hybrid DFT (HSE06) gives aluminum-site hafnium (HfAl) in θ-Al₂O₃ (charge 0, spin 1/2, on the Al site with 6 O at a mean 1.93 Å, about Cs symmetry, nucleus: Al with 6 O at 1.84 to 2.00 Å, 4.39 Å from the atom with the most spin) (remark: the sign means little, as η is near 1) a ²⁷Al quadrupolar coupling constant of 4.36 MHz and a η_EFG of 0.94.
hybrid DFT (HSE06) predicts that a magnesium–carbon defect pair (MgAl–CN) in AlN (charge +1, spin 1/2, about C1 symmetry, nucleus: Al with 4 N at 1.87 to 1.99 Å, 3.0 Å from the atom with the most spin) (remark: this charge is never the stable one) has a ²⁷Al quadrupolar coupling constant of 9.21 MHz, a η_EFG of 0.51, a spin-up minus spin-down electron count in the atom's Voronoi cell of 0.011 electrons, a l = 0 projected spin population in the atom's PAW sphere of 0.003 electrons, a net p-electron spin within the atom's projector augmented-wave sphere of 0.005 electrons and an integrated d spin density inside the atomic PAW sphere of 0.001 electrons.
hybrid DFT (HSE06) gives Al on C's site next to Mg on C's site in C (Fd-3m) (charge 0, spin 1/2, about Cs symmetry, nucleus: Al with 6 C at 1.88 to 2.26 Å and 1 Mg at 2.16 Å, part of the defect, 1.93 Å from the atom with the most spin) a ²⁷Al quadrupolar coupling constant of -8.30 MHz, a η_EFG of 0.44, a spin-up minus spin-down electron count in the atom's Voronoi cell of 0.036 electrons, a l = 0 projected spin population in the atom's PAW sphere of -0.007 electrons, a net p-electron spin within the atom's projector augmented-wave sphere of 0.012 electrons and an integrated d spin density inside the atomic PAW sphere of 0.036 electrons.
DD-PBE0 on HSE06 geometries predicts that Al on Y's site next to N on O's site in cubic Y2O3 (Ia-3) (charge 0, spin 1/2, on the Y site with 6 O at a mean 2.28 Å, about C1 symmetry, nucleus: Al with 3 O at 1.84 to 1.88 Å and 1 N at 1.95 Å, part of the defect, 1.95 Å from the atom with the most spin) has a ²⁷Al quadrupolar coupling constant of -5.65 MHz and a spin-up minus spin-down electron count in the atom's Voronoi cell of -0.005 electrons.